r2SCAN+rVV10 predicts that AgCu₂Se₄Te in I4̄2m has a resistivity times mean free path along worst axis of 33.1 ×10⁻¹⁶ Ω m².
r2SCAN predicts that Sc6GaAs2 in P-62m has a resistivity times mean free path along worst axis of 51.6 ×10⁻¹⁶ Ω m² and a spin polarisation of current of -16 %.
r2SCAN predicts that Au₂Ba₄Pt in C2/m has a resistivity times mean free path along worst axis of 62.8 ×10⁻¹⁶ Ω m².
r2SCAN gives Cr₂MnV₈ in C2/m a resistivity times mean free path along worst axis of 10.4 ×10⁻¹⁶ Ω m² and a spin polarisation of current of 35 %.